DFT results

- ordered W0.75Mo0.25Se2 (space group #25), +3% biaxial strain parallel to (010): PBE+D3(BJ) volume 20.8 Å³/atom